At the DFT (r2SCAN) level, Al2RuZr [#123] shows a ρλ product along the least favorable axis of 11.7 ×10⁻¹⁶ Ω m².
According to DFT (r2SCAN), Mg2Ru5P3 [Cmc21] has a ρλ product along the least favorable axis of 149 ×10⁻¹⁶ Ω m².
At the DFT (r2SCAN) level, Co2CaGeAs [#107] shows a ρλ product along the least favorable axis of 19.8 ×10⁻¹⁶ Ω m².
At the DFT (r2SCAN) level, Zn8IrNi2 [#65] shows a ρλ product along the least favorable axis of 12.0 ×10⁻¹⁶ Ω m².